First-principles data

Cu1 Sc2 Zn3 (R3̄m, #166)
functional: r2SCAN
average DOS within approximately ±0.2 eV of the Fermi level: 0.590 states/eV per atom
unscreened plasma energy averaged over polarisation directions: 4.285 eV
ħω_p,ab: 4.357 eV
intraband plasma energy for polarisation parallel to the c axis: 4.137 eV
ρ0λ averaged over transport directions: 13.47 10⁻¹⁶ Ω m²
basal-plane resistivity scaling figure of merit (ρ0λ): 13.16 10⁻¹⁶ Ω m²

D022 TaNi3 (I4/mmm), -1.2% biaxial strain in the (001) plane
functional: EAM (force field)
remark: without LO-TO splitting
highest phonon wavenumber at q = 0 (without LO–TO splitting): 295 cm-1

F6 In2 Ti1 (C2/m, #12), +1.5% shear deformation between [001] and [010]
functional: r2SCAN
remark: doubtful: it relaxed to a cell whose proportions differ from the given one's by over 8%; without LO-TO splitting
highest phonon wavenumber at q = 0 (without LO–TO splitting): 595 cm-1

Br3 Cd1 I3 In1 Tl1 (P1, #1)
functional: r²SCAN+rVV10
formation energy: -1.0 eV atom⁻¹

Ag1 Al4 (R3̄m, #166)
functional: PBEsol
volume per atom: 16 Å^3/atom

ordered Mg₀.₇₅Zn₀.₂₅O (P3m1, #156), +1.5% biaxial strain parallel to (0001)
functional: rigid-ion Morse (force field)
strain energy per atom: 3.252 meV atom⁻¹
average in-plane stress (σxx + σyy)/2 (tensile > 0): 2.853 GPa

SrSc2S2Se2 (Cccm)
functional: HSE06
computed energy gap: 3.2 eV

At2 Mg1 (P4₂/nmc, #137)
functional: rVV10
formation energy: -1.0 eV atom⁻¹

La1 Lu1 O6 Y2 (Pm, #6)
functional: SevenNet-l3i5 (machine-learned potential)
volume per atom: 14 Å^3/atom

In1 Li1 Pd1 Zr1 (F4̄3m, #216), constrained to the LiTiPdIn lattice
functional: HSE06
computed energy gap: 1.0 eV

Hf2 Mn1 Pd1 (Fm3̄m, #225)
functional: LDA
volume per atom: 16 Å^3/atom

Ti2Sn3S4Se6 (P3m1)
functional: LDA
remark: doubtful: it includes the strain energy of another functional's geometry
formation energy: -0.7 eV atom⁻¹

Br2 Hg3 Sb2 (P1̄, #2)
functional: HSE06+D3(BJ)
volume per atom: 32 Å^3/atom

K3AuO2 (Ibam)
functional: HSE06
computed energy gap: 3.4 eV

NbPt3 (P4/mmm), on the lattice of MoPt3
functional: LDA
average DOS within approximately ±0.2 eV of the Fermi level: 0.745 states/eV per atom
mean Fermi velocity ⟨vF⟩: 5.807 10⁵ m/s

S6 Ta1 Ti1 V1 (P3m1, #156), constrained to the TiSnTaS₆ lattice
functional: PBEsol+DMFT
largest paramagnetic-state d-shell local moment at long times: 1.204 Bohr magnetons
largest instantaneous d-shell magnetic moment: 2.042 Bohr magnetons
ratio of the quasiparticle effective mass to the band mass: 2.008

Ca3 O9 Sr1 Ta2 (P6₃/m, #176)
functional: PBEsol
hole conductivity effective mass (directional harmonic mean): 2.664 m_0
polycrystalline shear modulus in the Voigt-Reuss-Hill approximation: 45.18 GPa
Hill-averaged Young's modulus: 117.7 GPa
elastic constant C11: 191.5 GPa
elastic constant C12: 97.51 GPa
elastic constant C13: 57.01 GPa

Mo9 Nb1 W2 (Immm, #71), +0.75% biaxial strain parallel to (010)
functional: PBEsol
lowest optical-branch frequency at the BZ center (negative for an imaginary mode): 135.4 cm-1

S2 Te1 Y2 (Immm, #71)
functional: PET-OMAD-S (machine-learned potential)
formation energy: -1.9 eV atom⁻¹

Hg1 Mg6 O7 (I4/mmm, #139)
functional: r2SCAN
volume per atom: 10 Å^3/atom

Hf2 Ir1 Ti3 (R3̄m, #166)
functional: SevenNet-0 (machine-learned potential)
polycrystalline shear modulus in the Voigt-Reuss-Hill approximation: 17.40 GPa
Hill-averaged Young's modulus: 50.17 GPa
elastic constant C11: 145.6 GPa
elastic constant C12: 123.6 GPa
elastic constant C13: 146.7 GPa
elastic constant C33: 245.3 GPa

Sc1 V4 W1 (F4̄3m, #216)
functional: WC
volume per atom: 15 Å^3/atom

Co2 Li1 Sn1 (Fm3̄m, #225), constrained to the Co₂FeSn lattice
functional: r2SCAN
lowest optical-branch frequency at the BZ center (negative for an imaginary mode): 193.9 cm-1

As3 Ga5 In1 N3 (P3m1, #156)
functional: PBEsol
incompressibility: 91 GPa